First-principles data

[DFT-PBEsol] α-cristobalite SiO2(101) with 4.9 single silanols per nm², band of the Si-O stretch of O bonded to Hf and Si (mixed with the Hf-O stretch of O bonded to Hf and Si; one mode per cell) at the reacting site after the step O-HfBr3* + H2O → O-HfBr2(OH)* + HBr (earlier: HfBr4 binds at O-H and loses Br as HBr), 1.6 nm² cell (remark: not checked against measurements; the product may have lower forms): I_IR per cell (E ⊥ surface) = 400 km/mol